First-principles data

Task: estimate the r2SCAN result for a (0 1 0)-oriented surface of orthorhombic PbCuScS$_3$ (space group Cmcm, orthorhombic).
Answer: ionization energy 4.06 eV

Task: estimate the r2SCAN result for a (0 0 1)-oriented surface of tetragonal AlC$_2$P (space group I$\bar{4}$2d, tetragonal).
Answer: ionization energy 5.14 eV

Q: What does r2SCAN give for the (100) surface of GdMnFeO5 (space group Pbam)?
A: The ionization energy is 5.18 eV.

Task: estimate the r²SCAN+rVV10 result for a (1 1 0)-oriented surface of chalcopyrite InGaSb$_2$.
Answer: ionization energy 4.73 eV